fluorinated monoclinic HfO2(-111), with 18.3 F per nm², ligand transfer F* + SiFCl3 → Cl* + SiF2Cl2, which hands Cl to a top Hf atom (originally bonded to 5 F and 3 O), 1.31 nm² cell / r²SCAN+rVV10 (remark: other bonds change too; the product has a lower form; the starting site has a lower form; the surface is metastable, as it has a lower form) / r(Cl–Hf) for the newly formed bond, product: 2.61 Å